[ωB97M-V//ωB97X-D3(BJ)] gas-phase dissociation Sn(SiH3)3⁺ → Sn(SiH3)2⁺ (rearranged) + SiH3 (remark: not checked against measurements): ΔE_diss(0 K) = 2.61 eV
[ωB97M-V//ωB97X-D3(BJ)] gas-phase fragmentation of precursor ion HfCl4(NH3)⁺ to product ion HfCl4⁺ and neutral NH3 (remark: not checked against measurements): ΔE_diss(0 K) = 2.35 eV
[ωB97M-V//ωB97X-D3(BJ)] the gas-phase dissociation GeH3(NHtBu)⁺ → GeH2(NHtBu) + H⁺ (remark: not checked against measurements): ΔE_diss(0 K) = 8.84 eV
[ωB97M-V//ωB97X-D3(BJ)] unimolecular decomposition of the isolated SiF2(NH3) cation to SiF2 + NH3⁺ (remark: not checked against measurements): ΔE_diss(0 K) = 2.61 eV
[ωB97M-V//ωB97X-D3(BJ)] the gas-phase dissociation Al(vinyl)⁻ → Al + C2H3⁻ (remark: not checked against measurements; more diffuse functions might bind the anion more; the ion is at best metastable): ΔE_diss(0 K) = 2.78 eV
[ωB97M-V//ωB97X-D3(BJ)] reaction Co(O)H⁺(g, rearranged) → CoO⁺(g) + H(g) (remark: not checked against measurements; unsure, as CCSD(T) disagrees): ΔE_diss(0 K) = 4.74 eV
[ωB97M-V//ωB97X-D3(BJ)] the gas-phase dissociation HNsBu2⁺ → CH3CH2CHNHCH(CH3)CH2CH3 + CH3⁺, parent molecule: di-sec-butylamine (remark: not checked against measurements): ΔE_diss(0 K) = 5.54 eV
[ωB97M-V//ωB97X-D3(BJ)] gas-phase decomposition of the SiH(OH)⁻ anion to OH⁻ and neutral SiH (remark: not checked against measurements): ΔE_diss(0 K) = 3.69 eV
[ωB97M-V//ωB97X-D3(BJ)] gas-phase dissociation Ta(NEt)Cl3⁺ → Ta(NEt)Cl2⁺ + Cl (remark: not checked against measurements): ΔE_diss(0 K) = 3.49 eV
[ωB97M-V//ωB97X-D3(BJ)] reaction OsO3F⁺(g) → OsO2F⁺(g) + O(g) (remark: not checked against measurements; unsure, as CCSD(T) disagrees): ΔE_diss(0 K) = 4.12 eV
[ωB97M-V//ωB97X-D3(BJ)] the gas-phase dissociation Ru(CO)4(PF3)⁺ → Ru(CO)4 + PF3⁺ (remark: not checked against measurements): ΔE_diss(0 K) = 5.41 eV
[ωB97M-V//ωB97X-D3(BJ)] gas-phase dissociation WCp⁺ → W + Cp⁺ (remark: not checked against measurements; a ground state's spin is unsure; the ion may have a lower form): ΔE_diss(0 K) = 5.50 eV
[ωB97M-V//ωB97X-D3(BJ)] the gas-phase dissociation InHMe⁺ → InH⁺ + CH3 (remark: not checked against measurements): ΔE_diss(0 K) = 2.96 eV
[ωB97M-V//ωB97X-D3(BJ)] gas-phase dissociation TiF4(SMe2)⁺ (in loosely held pieces) → TiF4 + Me2S⁺ (remark: not checked against measurements): ΔE_diss(0 K) = 0.23 eV
[ωB97M-V//ωB97X-D3(BJ)] the gas-phase dissociation CF2BrCF2Br⁻ → CF2Br⁻ + CF2Br, parent molecule: 1,2-dibromotetrafluoroethane (remark: not checked against measurements): ΔE_diss(0 K) = 2.69 eV
[ωB97M-V//ωB97X-D3(BJ)] gas-phase dissociation ZnCl2(NMe3)⁺ (in loosely held pieces) → ZnCl(NMe3)⁺ + Cl (remark: not checked against measurements): ΔE_diss(0 K) = 1.95 eV